| crystal | space group | case | theory | average transverse strain [%] |
|---|---|---|---|---|
| h-BN | P63/mmc | -0.8% uniaxial strain along [1-100] | rVV10 | 0.064 |
| TiVO4 | I-4m2 | -1% uniaxial strain along [001] | GGA-PBE | 0.278 |
| gray antimony (Sb) | - | +1% uniaxial strain along [11-20] | GGA-PBEsol | -0.370 |
| tetragonal NbP | I4₁md, No. 109 | -3% uniaxial strain along [110] | GGA-PBEsol | 0.788 |
| tetragonal ordered Hf₀.₇₅Zr₀.₂₅O₂ | I-42m, No. 121 | +1% uniaxial strain along [001] | GGA-PBEsol | -0.111 |
| Ruddlesden-Popper ZrSr₂O₄ | I4/mmm, No. 139 | -1.6% uniaxial strain along [001] | GGA-PBEsol | 0.398 |
| CdZnSe2 | P3m1 | -2% uniaxial strain along [1-100] | GGA-PBEsol | 0.657 |
| rhombohedral Mn₄AgO₈ | R-3m, No. 166 | +1.6% uniaxial strain along [11-20] | GGA-PBEsol | -0.468 |
| hexagonal GaInSSe | P-6m2, No. 187 | -2% uniaxial strain along [1-100] | PBE+D3(BJ) | 0.528 |
| tetragonal NiPtK₄H₄ | P4/mmm, No. 123 | -1% uniaxial strain along [110] | GGA-PBEsol | 0.168 |
| tetragonal Bi₂O₂Se | I4/mmm, No. 139 | +0.75% uniaxial strain along [001] | GGA-PBE | -0.134 |
| GeSi7C8 | P3m1 | -0.75% uniaxial strain along [0001] | GGA-PBE | 0.067 |
| delafossite TaCuN₂ | - | -1% uniaxial strain along [1-100] | r2SCAN meta-GGA | 0.198 |
| tetragonal ordered HgCl₀.₅I₀.₅ | I4mm, No. 107 | +3% uniaxial strain along [110] | r²SCAN+D3(BJ) | -0.159 |
| trigonal MgPb₂Se₂Te | P-3m1, No. 164 | +0.8% uniaxial strain along [0001] | GGA-PBEsol | -0.281 |
| tetragonal HfO₂ | - | +1% uniaxial strain along [001] | GGA-PBE | -0.092 |